Simulation summary

Formula  Space group  Method  Result
Sc₁₁Te₁₆  C2/m, No. 12  r2SCAN+rVV10  density 5.29 g/cm³; energy above competing phases 30 meV/atom; cohesive energy 4.62 eV/atom; states at Fermi level 0.18 per eV per atom
Ca₃VAs₃  Pnma, No. 62  r2SCAN+rVV10  density 3.88 g/cm³; energy above competing phases 41 meV/atom; cohesive energy 4.13 eV/atom; states at Fermi level 0.33 per eV per atom
Nb₄Pb₂C₃  P3̄m1, No. 164  r2SCAN  density 9.19 g/cm³; cohesive energy 6.47 eV/atom; states at Fermi level 0.305 per eV per atom
YSn4Te2  P-3m1  PBEsol  density 5.47 g/cm³; energy above competing phases 97 meV/atom; states at Fermi level 0.03 per eV per atom